hexagonal Ca5Ir3S9O3 [P-62m, no. 189] / PBEsol / mean density of states in a window of roughly ±0.4 eV centred on E_F 0.525 states/eV per atom / spin polarization P close to the Fermi level 1.38 % / C11 51.40 GPa / C12 60.83 GPa / C13 38.13 GPa / C33 187.2 GPa
Sc2GeTe [R-3m], neutral Sc vacancy, 28-atom cell / r2SCAN / mean density of states in a window of roughly ±0.4 eV centred on E_F 0.329 states/eV per atom